DFT results

[SG4] rhombohedral MgRh3Zn2O8 (R-3m), neutral O vacancy (next to 3 Rh and 1 Zn), cell size N_atoms = 28: electronic DOS in a window of about ±0.4 eV centered on the Fermi energy = 0.506 states/eV per atom
[HSE06 hybrid DFT] cubic ZrNbMn4 (F-43m), neutral Mn on the Zr site, cell size N_atoms = 24: electronic DOS in a window of about ±0.4 eV centered on the Fermi energy = 0.369 states/eV per atom, spin polarization around the Fermi energy = 12.77 %, cell spin magnetic moment = 46.03 μB, maximum local spin moment = 3.797 μB
[r²SCAN+rVV10] cubic Bi5Se8 (F-43m), P on the Se site (4-fold site), dopant: P, 12.5% (remark: doubtful: the average over energy may be far from the value at the Fermi level itself, and can even change the other way): electronic DOS in a window of about ±0.4 eV centered on the Fermi energy = 0.425 states/eV per atom
[HSE06 hybrid DFT] tetragonal K2TiNbO6 (P4mm), neutral K vacancy (site 1 of 2), cell size N_atoms = 30: electronic DOS in a window of about ±0.4 eV centered on the Fermi energy = 0.101 states/eV per atom, spin polarization around the Fermi energy = -77.07 %, cell spin magnetic moment = 3.999 μB, maximum local spin moment = 0.725 μB
[BLYP] tetragonal Ca2Pd4SnSi3 (P-4m2): electronic DOS in a window of about ±0.4 eV centered on the Fermi energy = 0.471 states/eV per atom
[r2SCAN meta-GGA] hexagonal Sc4GeN3 (P63/mmc), Sn on the Ge site, dopant: Sn, 25%: electronic DOS in a window of about ±0.4 eV centered on the Fermi energy = 0.182 states/eV per atom
[HSE06 hybrid DFT] hexagonal Mg2IrAl3 (P63/mmc): electronic DOS in a window of about ±0.4 eV centered on the Fermi energy = 0.324 states/eV per atom
[HSE06 hybrid DFT] tetragonal Ni6Zn2C (P4/mmm), neutral O interstitial, cell size N_atoms = 36 (remark: doubtful: the average over energy may be far from the value at the Fermi level itself, and can even change the other way): electronic DOS in a window of about ±0.4 eV centered on the Fermi energy = 0.285 states/eV per atom
[HSE06 hybrid DFT] hexagonal AgGa3Al (P63mc), neutral Ga on the Ag site, cell size N_atoms = 40 (remark: doubtful): electronic DOS in a window of about ±0.4 eV centered on the Fermi energy = 0.287 states/eV per atom
[GAM] Ti3ZnC2 MAX phase, Hf on the Ti site (3-fold site), substitution level 1/24: electronic DOS in a window of about ±0.4 eV centered on the Fermi energy = 0.515 states/eV per atom
[HSE06 hybrid DFT] monoclinic YFe4Ni8 (C2/m), neutral O interstitial, cell size N_atoms = 26: electronic DOS in a window of about ±0.4 eV centered on the Fermi energy = 0.195 states/eV per atom, spin polarization around the Fermi energy = 12.05 %, cell spin magnetic moment = 36.51 μB, maximum local spin moment = 3.274 μB
[rev-vdW-DF2] trigonal V15PbAl8C8 (P3m1): electronic DOS in a window of about ±0.4 eV centered on the Fermi energy = 0.562 states/eV per atom
[r²SCAN+SOC] tetragonal BaMgAu2Ga (I-4m2), Ag on the Au site, substitution level 1/10: electronic DOS in a window of about ±0.4 eV centered on the Fermi energy = 0.502 states/eV per atom
[DFT (PBEsol)] rhombohedral V12AlGaN2 (R-3): electronic DOS in a window of about ±0.4 eV centered on the Fermi energy = 0.977 states/eV per atom, E_mix (ref. V6GaN and V6AlN, both R-3) = -0.790 meV/atom
[r²SCAN+SOC] monoclinic Ba2CaPt7B2 (C2/m), neutral interstitial Pt, cell size N_atoms = 36: electronic DOS in a window of about ±0.4 eV centered on the Fermi energy = 0.281 states/eV per atom
[DFT-LDA] hexagonal TiMo2GaC2 (P63/mmc): electronic DOS in a window of about ±0.4 eV centered on the Fermi energy = 0.446 states/eV per atom
[r2SCAN meta-GGA] hexagonal MgTa3B8 (P6/mmm), neutral H interstitial, cell size N_atoms = 48: electronic DOS in a window of about ±0.4 eV centered on the Fermi energy = 0.206 states/eV per atom
[r2SCAN meta-GGA] rhombohedral Hf6TiN7 (R-3), neutral Ti on the Hf site, cell size N_atoms = 28: electronic DOS in a window of about ±0.4 eV centered on the Fermi energy = 0.348 states/eV per atom
[DFT (PBEsol)] triclinic Zr7As4 (P-1), neutral interstitial As, cell size N_atoms = 44: electronic DOS in a window of about ±0.4 eV centered on the Fermi energy = 0.627 states/eV per atom
[r2SCAN meta-GGA] orthorhombic Sn4Sb2TeSe (Fmm2), neutral Sb vacancy, cell size N_atoms = 32: electronic DOS in a window of about ±0.4 eV centered on the Fermi energy = 0.362 states/eV per atom
[HSE06 hybrid DFT] triclinic La4Pd2Ag5 (P-1), neutral Ag vacancy (site 3 of 3), cell size N_atoms = 33: electronic DOS in a window of about ±0.4 eV centered on the Fermi energy = 0.589 states/eV per atom
[HSE06 hybrid DFT] Fe6GaAl (P4/mmm) (remark: doubtful: it relaxed to a cell whose proportions differ from the given one's by over 8%): electronic DOS in a window of about ±0.4 eV centered on the Fermi energy = 0.376 states/eV per atom, spin polarization around the Fermi energy = -36.83 %, polycrystalline shear modulus in the Voigt-Reuss-Hill approximation = 61.12 GPa, Young's modulus E in the Hill approximation = 158.7 GPa, second-order elastic constant C11 = 179.7 GPa, second-order elastic constant C12 = 94.76 GPa
[SOGGA] orthorhombic Fe13Ga3 (Amm2), Cd on the Ga site (next to 12 Fe and 2 Ga), substitution level 1/6: electronic DOS in a window of about ±0.4 eV centered on the Fermi energy = 0.813 states/eV per atom, spin polarization around the Fermi energy = -28.97 %, cell spin magnetic moment = 61.56 μB, maximum local spin moment = 2.515 μB
[r2SCAN meta-GGA] tetragonal TiAl3 (titanium trialuminide) (I4/mmm), La on the Ti site (site 2 of 2), dopant: La, 12.5%: electronic DOS in a window of about ±0.4 eV centered on the Fermi energy = 0.366 states/eV per atom
[r2SCAN meta-GGA] tetragonal MgSc2Pt2 (P4/mbm), neutral Sc vacancy, cell size N_atoms = 30: electronic DOS in a window of about ±0.4 eV centered on the Fermi energy = 0.642 states/eV per atom
[DFT (PBEsol)] Ta2N (P-31m), S substituting for N (site 2 of 2), 1 in 9: electronic DOS in a window of about ±0.4 eV centered on the Fermi energy = 0.425 states/eV per atom
[DFT (PBEsol)] NaBaTa2O6 (C2/m): electronic DOS in a window of about ±0.4 eV centered on the Fermi energy = 0.168 states/eV per atom
[HSE12s] orthorhombic Ir5Al (Cmmm), Ag on the Ir site (site 1 of 3), substitution level 1/30: electronic DOS in a window of about ±0.4 eV centered on the Fermi energy = 0.610 states/eV per atom
[r2SCAN meta-GGA] rhombohedral Sc8ZrN6 (R-3): electronic DOS in a window of about ±0.4 eV centered on the Fermi energy = 0.355 states/eV per atom
[rev-vdW-DF2] TaW3S2Se6 (P-6m2): electronic DOS in a window of about ±0.4 eV centered on the Fermi energy = 0.183 states/eV per atom
[DFT-LDA] tetragonal CuAuSn (I4/mmm), Pd on the Cu site, substitution level 1/10: electronic DOS in a window of about ±0.4 eV centered on the Fermi energy = 0.317 states/eV per atom
[r²SCAN+SOC] orthorhombic Au8Ag3In2 (Cmmm), Al on the In site, substitution level 1/4: electronic DOS in a window of about ±0.4 eV centered on the Fermi energy = 0.308 states/eV per atom